compound	system	method	remark	Cu 2p3/2 binding energy (referenced to the vacuum level of the adsorbate-free surface, calibrated to one measured line) [eV]
bare, unpassivated (111) Cu2O	surface Cu atom (bonded to O, and to Cl of the adsorbate; 0.7 Å below the adsorbate-free surface's top heavy atom; Cu-O 1.88 Å, Cu-adsorbate Cl 2.23 Å) beside reacted Si(nPr)Cl3 (split into C3H7Cl2Si (on Cu and O) and Cl (on Cu)), adsorbate coverage of 0.81 per nm²	r²SCAN ΔSCF on r²SCAN+rVV10 geometries	its lab check passed, but had no case like this; another termination may be more stable; the surface is metastable, as it has a lower form; includes a rearrangement of the slab; its calibration, in a metal, may not carry over; other products may be lower; less sure for a transition metal in a compound	937.80